DFT results

## tetragonal ordered In0.5Al0.5P [P-4m2, No. 115], platinum dopant on an indium site (Pt_In), with the pure elements as reservoirs
hybrid DFT (HSE06) results
remark: a hybrid suits this metal reservoir poorly; not checked against measurements
defect formation energy with EF halfway between the VBM and CBM: 1.48 eV
most stable charge state with the Fermi level at midgap: -1 e
formation energy at the VBM for charge state +1: 1.10 eV
formation energy at the VBM for charge state 0: 1.56 eV
formation energy at the VBM for charge state -1: 2.62 eV
formation energy at the VBM for charge state -2: 4.27 eV

## monoclinic ZrO2, aluminum–chlorine defect pair (Al_Zr–Cl_O), charge -1, spin 1/2, on the O site with 3 Zr at a mean 2.09 Å, about C1 symmetry, nucleus: Zr with 6 O at 2.11 to 2.29 Å and 1 Cl at 2.52 Å, with the most spin
DD-PBE0 on HSE06 geometries results
local spin population from Voronoi analysis: 0.346 electrons

## amorphous Ga-Zn oxide (Ga:Zn = 5:1), O atom (neighbours Ga at 1.83 Å (which has 4 O), Ga at 1.91 Å (5 O), Zn at 2.03 Å (5 O)), defect-free, quenched sample 6, 1 eV broadening, energy scale calibrated to ZnO's measured peak
r2SCAN with a full core hole results
remark: not checked against measurements; a learned potential made the glass
peak absorption cross section at the oxygen K edge (1st peak out of 4): 1.20 Mb
σ_peak (O K-edge, 2nd of 4 peaks): 0.75 Mb
O K-edge XAS peak height (absolute cross section, 3rd of 4 peaks): 0.52 Mb
maximum cross-section of the 4th of 4 peaks in the O K-edge absorption spectrum: 0.44 Mb

## C on Si's site near the interface of nitrided SiO2 on the polar faces of 4H-SiC, 1.9 Å into the amorphous SiO2 from interface 2, the C face, (000-1), of 4H-SiC against nitrided SiO2, at a site bonded to 4 O
HISS results
remark: one site in one model; shallow levels aren't counted; includes a wider rearrangement of the stack; its rebonding leaves an atom further out short of a bond; involves a charge that breaks a bond of the interface's own
equilibrium defect charge at EF − EV = 0, referenced to the 4H-SiC valence band: 2 e
lowest-formation-energy charge state at the 4H-SiC conduction band minimum: -2 e

## 2H-WS2 [P63/mmc], N on S's site next to Nb on W's site, 2H polytype, at the measured lattice, charge 0
DFT (r2SCAN) results
W Bader charge (mean of 2 atoms, 2.4 Å from defect centre): 1.53 e
net atomic charge from Bader analysis for one S atom 2.4 Å from the center of the defect: -0.71 e
S Bader charge (mean of 2 atoms, 2.7 Å from defect centre): -0.73 e
S Bader charge (mean of 2 atoms, 3.2 Å from defect centre): -0.74 e
W Bader charge (mean of 2 atoms, 3.4 Å from defect centre): 1.37 e
S Bader charge (mean of 2 atoms, 3.4 Å from defect centre): -0.70 e

## In-Zn-O in the amorphous phase (In:Zn at. ratio 2:1), In atom (bonded to 4 O; to 5 O without the defect; 2.24 Å from the defect) at an O vacancy (charge 0; the missing O was bonded to 3 In and 1 Zn; nearest metals In at 1.2 Å, In at 2.2 Å, In at 2.4 Å, Zn at 2.6 Å and In at 3.6 Å)
DFT (r2SCAN) results
remark: not checked against measurements; a learned potential made the glass; it may ionize in a larger cell; with the core hole its sign may differ
initial-state In 1s core-level shift (CLS) from the mean In binding energy in the defect-free film: 0.14 eV
initial-state contribution to the In 1s binding energy shift, referenced to the same atom with no defect present: 0.50 eV

## amorphous Al2O3 on amorphous In3GaZn2O8, O atom (bonded to 3 Al at 1.77 to 1.88 Å; 2.4 Å from the defect's centre; 2.7 Å into the amorphous Al2O3 from the interface) at an O vacancy (charge +2; 3.3 Å into the amorphous Al2O3 from the interface) in a stack
hybrid DFT (HSE06) results
remark: one small model of the interface; includes a wider rearrangement of the stack
O IAO charge (ground state): -0.88 e

## cubic Ta [Im-3m, No. 229], Zn randomly substituted for Ta, 3.0 per 100 lattice sites
DFT (PBEsol) results
typical Zn–Zn nearest-neighbor distance: 4.69 Å
typical distance d(Zn–Ta) to the closest Ta atom: 2.83 Å
typical Ta–Ta nearest-neighbor distance: 2.81 Å

## hexagonal V2AlC [P63/mmc, No. 194], rhenium interstitial defect (Re_i)
RPBE on r2SCAN geometries results
remark: not checked against measurements
E_sol(Re) vs. bulk Re: 3.92 eV

## amorphous In-Ga-Zn oxide (In:Ga:Zn = 1:2:1), O atom (bonded to 2 In and 1 Ga; 2.99 Å from the defect) at an O vacancy holding one H (charge +1; as H on metal; the missing O was bonded to 1 In and 2 Ga; nearest metals Ga at 1.6 Å, Ga at 2.8 Å, In at 2.8 Å, In at 2.9 Å and Zn at 3.2 Å)
HSE06 on r2SCAN geometries results
remark: such values missed their lab check; a learned potential made the glass
nuclear quadrupole coupling constant C_Q of ¹⁷O: 3.54 MHz

## Ti atom inserted into amorphous HfAl2O5, charge +1, Fermi level at mid-gap, mean over cells' lowest sites
DFT (r2SCAN) results
remark: not checked against measurements; a learned potential made the glass; charge or spin leaves the guest in some cells; the glass settled further in some cells
E_sol vs. bulk Ti: 0.32 eV
E_sol vs. isolated Ti atom: -4.32 eV

## SiH2I2(ads) on Si-terminated t-WSi2(112) (O precoverage = 12.9 nm⁻²), 1.24 nm² cell
RPBE//rev-vdW-DF2 results
remark: the same calculation in rev-vdW-DF2 missed its lab check on clean surfaces; the surface itself rearranges; it may split as it lands; may include a further rebuilding of the surface; it binds differently on the clean surface
weakening of adsorption relative to the clean surface (positive if weaker): 0.14 eV

## a single W adatom on one layer of pseudomorphic Rh on Ir(111)
transition-state theory on r2SCAN+rVV10 results
remark: not checked against measurements; the program warned about an electronic state; the added element's arrangement is assumed
single-path hopping rate in the most favourable direction at 25 °C: 1000 s⁻¹
single-path hopping rate in the most favourable direction at 100 °C: 79000 s⁻¹
single-path hopping rate in the most favourable direction at 250 °C: 1.1e+07 s⁻¹
single-path hopping rate in the most favourable direction at 400 °C: 1.8e+08 s⁻¹

## ordinary-density a-SiO2 constructed with a bond-switching algorithm, one Cl2 molecule
transition-state theory on r2SCAN on r2SCAN+rVV10 geometries results
remark: not checked against measurements; the glass is a bond-switching model; may hold only below about 10^4 Pa; uncertain by an order of magnitude or more; a real film may be far more permeable
log₁₀[P/(mol m⁻¹ s⁻¹ Pa⁻¹)] for the dilute gas at 25 °C, 5-cell median: -50.8

## aqueous cleavage of the Ti-N bond of Ti(NH2)3-NHTi(NH2)3 (a cluster model of a nitrogen-rich nitride of Ti) by HF2⁻, 3 further explicit waters, etchant at 1 mol/L, a path on which the metal first binds the new group
LC-ωPBE-D3(BJ)/SMD//B3LYP-D4 results
remark: this method missed its lab check; no saddle was found, so a constrained structure stands in for it; includes the metal's uptake of water; the metal may hold too few waters; forms with a further bridge, which can be much lower, were left out
ΔG of TS2 vs. separated reactants (Ti–N cleavage, 25 °C): -357.4 kJ/mol

## reaction HI* → H* + I* on Ru(0001) precovered with 1.3 cod per nm², 1.59 nm² cell, cod: 1,5-cyclooctadiene
r2SCAN+rVV10//rev-vdW-DF2 results
remark: the same calculation in rev-vdW-DF2 missed its lab check on clean surfaces' barriers; the clean surface's value is doubtful; the saddle is mainly another motion than the bond's breaking; the clean surface's cell may differ in width
transition-state destabilization relative to the clean surface, both energies referenced to the gas (positive = less stable): 0.25 eV

## the reaction CO* → C* + O* on Al-terminated Ni2Al3(10-11)
optB88-vdW//rev-vdW-DF2 results
remark: the same calculation in rev-vdW-DF2 missed its lab check
barrier height from the adsorbed reactant to the transition state: 0.45 eV
apparent activation energy relative to the gas-phase reactant: -0.98 eV

## Al2O3(1-102) (α phase, clean surface), ordered monolayer of the amine C18H39N (R-NH2 → RNH2*, R = octadecyl), 4.11 molecules per nm², 1 per cell
rev-vdW-DF2 results
remark: this kind of calculation missed its lab check; such changes were mostly too negative
coating-induced vacuum level shift without band bending: -2.17 eV

## non-crystalline In–Ga–Zn oxide with [In]:[Ga]:[Zn] = 3:1:1, Zn atom (bonded to 3 O; 3.36 Å from the defect) at an O vacancy holding one H (charge -1; as H on metal; the missing O was bonded to 2 In and 2 Zn; nearest metals Zn at 1.7 Å, In at 2.2 Å, Zn at 2.3 Å, In at 2.6 Å and Zn at 3.7 Å)
DFT (r2SCAN) results
remark: not checked against measurements; a learned potential made the glass; it may ionize in a larger cell; metals trap two of the electrons, and in HSE06 such forms are almost never as stable as charge +1; without the cell's charged background, about 0.2 eV higher per unit of positive charge; with the core hole its sign may differ
initial-state Zn 1s core-level shift (CLS) from the mean Zn binding energy in the defect-free film: 0.32 eV
initial-state contribution to the Zn 1s binding energy shift, referenced to the same atom with no defect present: -0.50 eV

## adsorbed H atom on the Al-terminated Al3Ti(110) surface precovered with 3.6 N(CH3)2/nm², 1.4 nm² cell
rev-vdW-DF2 results
remark: this method missed its lab check on clean surfaces
E_form (ref. H2(g)): -0.39 eV
weakening of adsorption relative to the clean surface (positive if weaker): -0.24 eV

## one Ga atom on free-standing monolayer h-BN with a 21.8° tilt boundary of pentagons and heptagons, with N-N bonds, where it lands from below
r2SCAN+rVV10 results
remark: this method missed its lab check
height above the mid-plane of the sheet: -1.84 Å

## aqueous cleavage of the Sc-O bond of Sc(OH)2(H2O)-OSi(OH)3 (a cluster model of a silicate of Sc) by water, 3 further explicit waters, in pure water, hydrolysis
r2SCAN-D4/SMD//B3LYP-D4 results
remark: this method missed its lab check; includes the metal's uptake of water; the metal may hold too few waters; forms with a further bridge, which can be much lower, were left out
relative Gibbs energy of the pre-reactive complex (25 °C, separated reactants as zero): -54.8 kJ/mol
G(TS) − ΣG(isolated reactants) for Sc–O bond cleavage at 25 °C: -7.5 kJ/mol
ΔG(separated reactants → product complex) at 25 °C: -37.4 kJ/mol

## reaction PtF6* + B* → PtF5* + BF* on the Pt(111) surface
harmonic transition-state theory on r2SCAN+rVV10//rev-vdW-DF2 results
remark: the same calculation in rev-vdW-DF2 missed its lab check on barriers
log10 of the site-normalized forward rate constant in s⁻¹ at unit coverages, 200 °C: 7.3
log10 of the site-normalized forward rate constant in s⁻¹ at unit coverages, 300 °C: 8.2
log10 of the site-normalized forward rate constant in s⁻¹ at unit coverages, 400 °C: 8.9
log10 of the reverse rate constant in s⁻¹ at 300 °C, per site at unit coverages: -18.3

## zincblende Si0.5Ge0.5, iron dopant on a silicon site (Fe_Si), an ordered alloy, charge -1, spin 5/2, about Td symmetry, nucleus: Fe with 4 Ge at 2.43 Å, part of the defect and with the most spin
r2SCAN on HSE06 geometries results
remark: transition-metal guests' couplings missed their lab check; the ground state is unsure; the orbital term is left out, and may be large
⁵⁷Fe isotropic HFC constant: -1.06 MHz
axial component T of the ⁵⁷Fe hyperfine tensor (A∥ = a_iso + 2T): 0.00 MHz

## bixbyite In2O3 [Ia-3, No. 206], germanium–magnesium defect pair (Ge_In–Mg_In), charge +1, spin 1/2, on the In site with 6 O at a mean 2.18 Å and the In site with 6 O at a mean 2.19 Å, about C1 symmetry, nucleus: O with 1 Mg at 2.12 Å and 2 In at 2.29 to 2.32 Å, with the most spin
hybrid DFT (HSE06) results
remark: a lower, rearranged state exists
p contribution to the site's PAW-sphere spin magnetisation: 0.627 electrons

## β-Si3N4(0001) with NH2 and NH coverages of 6.0 and 6.0 nm⁻², etch step (*N)2(*NH)HfF + HCl(g) → (*N)2HfClF···*NH2 (HCl adding across the Hf-N back bond (to *NH); Hf in place of the reacting Si atom; the site also has a dative bond to *NH), 1.50 nm² cell
rev-vdW-DF2//r2SCAN+rVV10 results
remark: not checked against measurements
product energy relative to the separated reactants: -1.31 eV

## hexagonal SiC [P63mc, No. 186], Al substituting for Si at the Si core of an intrinsic (vacancy-type) Frank partial, 4H polytype, Burgers vector 1/4[0001], line along ⟨11-20⟩, fault plane (0001), lowest core structure found, one defect per 12.3 Å of line
HSE06 on r2SCAN geometries results
remark: not checked against measurements
stable q (core site, EF − EV = Eg/2): 0.00 e
stable q (bulk site, EF − EV = Eg/2): -1 e
charge transition level ε(+1/0) at the dislocation core, relative to the bulk VBM: 1.38 eV
charge transition level ε(0/-1) at the dislocation core, relative to the bulk VBM: 1.69 eV

## bulk ScF3 [Pm-3m], etch reaction ScF3(s) + 2 CF3COOH(g) → ScF(CF3COO)2(g) + 2 HF(g)
HSE06-D3(BJ)//r2SCAN+rVV10 results
remark: only r2SCAN+rVV10 has a lab check's verdict
ΔE_overall per atom removed: 3.24 eV

## cubic Dy2O3, nickel interstitial defect (Ni_i)
r2SCAN with HSE06 band edges results
remark: a lower state may be missing; a further charge may be stable; the carriers may be the host's own; a charge may not be stable
upper limit of the stable charge-state range: 4 e

## Ge(110) with a monolayer of H (one on each outermost Ge atom), etch step (*Ge)(*GeH)2Ge(OCH3) + HCl(g) → (*Ge)(*GeH)GeCl(OCH3) + *GeH2 (HCl breaking the Ge-Ge chain bond), 1.36 nm² cell
HSE06-D3(BJ)//r2SCAN+rVV10 with a ωB97M-V cluster correction results
remark: r2SCAN+rVV10 missed its lab check on barriers
energy barrier from the adsorbed reactants to the transition state: 2.05 eV
transition-state energy relative to the separated reactants: 1.76 eV
reverse activation barrier: 1.26 eV

## cubic BN (F-43m) containing 2.7×10²¹ cm⁻³ substitutional Si on N sites (3.12% site fraction), periodic array of neutral dopants, at the undoped r2SCAN lattice, site symmetry 3m, no spin-orbit coupling
HSE06 on r2SCAN geometries results
remark: not checked against measurements; another form is close in energy, and other methods may prefer it; one dopant per cell can't show mixed charge states
number of free carriers each dopant contributes to the host bands: 0.00

## O vacancy near the interface between amorphous HfO2 and monolayer MoS2, HfO2 on top, 4.3 Å into the amorphous HfO2 from interface 2, at a site bonded to 4 Hf
HSE06+D3(BJ) results
remark: one site in one model
total spin magnetization in charge state +1: 1 μB
minimum Hf–Hf distance across the vacancy (q = +1): 3.08 Å
max. Hirshfeld spin per atom (Hf, q = +1): 0.27 μB